When LaRhGe<sub>2</sub> (Cmcm) is calculated with r²SCAN+rVV10, the enthalpy of formation is -0.9 eV atom⁻¹.

We ran DFT (r2SCAN) on LiSc<sub>2</sub>Os (Fm-3m) and found that its enthalpy of formation is -0.3 eV atom⁻¹.

When AcMg<sub>2</sub>Ga<sub>2</sub> (P4/mmm) is calculated with DFT (r2SCAN), the enthalpy of formation is -0.5 eV atom⁻¹.

When LaSiBr (P-3m1) is calculated with r²SCAN+D4, the enthalpy of formation is -1.5 eV atom⁻¹.

We ran DFT (r2SCAN) on Zn<sub>3</sub>Ta<sub>2</sub>O<sub>8</sub> (C2/c) and found that its enthalpy of formation is -2.4 eV atom⁻¹.

We ran r²SCAN+rVV10 on SrGaSiH (P3m1) and found that its enthalpy of formation is -0.5 eV atom⁻¹.

When LaOs<sub>2</sub>B<sub>2</sub> (Fddd) is calculated with r²SCAN+rVV10, the enthalpy of formation is -0.5 eV atom⁻¹.

We ran r²SCANh on Ga<sub>16</sub>PN<sub>15</sub> (P3m1) and found that its enthalpy of formation is -0.6 eV atom⁻¹.